CrF7HfRb (space group C2/m)
functional: r2SCAN+U
remark: the magnetic order is undecided
net magnetic moment μ: 0.0 μ_B/atom